Calculated properties

Formula & Theory & Remark & Energy barrier for migration along [1$\bar{2}$10] of the pair formed by W on a Ru site and a Ru vacancy [eV] & Energy barrier for migration along [10$\bar{1}$$\bar{1}$] of the pair formed by W on a Ru site and a Ru vacancy [eV] \\
\hline
W transport along the (10$\bar{1}$2)/[1$\bar{2}$10] symmetric tilt grain boundary in hexagonal close-packed Ru & PBEsol & the same calculation in r2SCAN missed its lab check & 2.41 & 2.75 \\